1. C₂₆H₁₀N₄ [P1̄, No. 2], at 6 GPa: r2SCAN+D3(BJ) lattice constant a 3.434 Å, lattice constant b 8.753 Å, lattice constant c 11.39 Å, density 1.839 g/cm³, mean distance to the nearest neighbour 1.187 Å, shortest distance from C to its first shell of neighbours 1.076 Å
2. C₄H₈N₁₀O₈ [P1̄, No. 2], +0.8% biaxial strain in the (010) plane: ωB97X calculated smallest direct gap 8.692 eV